Computed values

Task: estimate the r2SCAN result for InAlMo₂O₈ (P-3m1) (-0.5% biaxial strain in the (0001) plane).
Answer: (0001) out-of-plane strain 0.571 %

Q: What does PBEsol give for Ga₅AlPBi₅ (P3m1)?
A: The ΔE_f is 0.1 eV atom⁻¹.

Q: What does r2SCAN give for HfRhAs (F-43m) (on the lattice of TiRhAs)?
A: The avg. NN distance r_NN is 2.538 Å and the average Hf-site bond length (4 nearest neighbors) is 2.538 Å.

Task: estimate the r²SCAN+D3(BJ)-ATM result for Hf2TaSe4Te2 (P3m1) (+1% uniaxial strain along [1-100]).
Answer: density of states N(E) averaged over approximately E_F ± 0.2 eV 0.352 states/eV per atom, energy relative to the unstrained structure 0.825 meV/atom and σ_uniaxial (tensile > 0) 1.011 GPa

Task: estimate the HSE06 result for RuIrNi₂Si₈ (P4/mmm).
Answer: density of states N(E) averaged over approximately E_F ± 0.4 eV 0.233 states/eV per atom, Voigt–Reuss–Hill shear modulus 46.77 GPa, Hill Young's modulus E_H 129.0 GPa, C11 193.3 GPa, C12 166.2 GPa and C13 165.2 GPa

Q: What does r2SCAN give for Pd₃Zn (Pm-3m) (+1.5% biaxial strain in the (001) plane, other dimensions held)?
A: The minimum optical phonon frequency ω_min at the Γ point (imaginary modes negative) is 120.3 cm⁻¹.

Task: estimate the r2SCAN result for RuRhGaGe (F-43m).
Answer: total EPC strength λ 0.157 and mean free path of electrons at room temperature 16.21 nm

Q: What does r2SCAN give for TaNb3Ru4 (Imm2)?
A: The average distance d_avg from Nb to the 14 nearest atoms is 2.927 Å.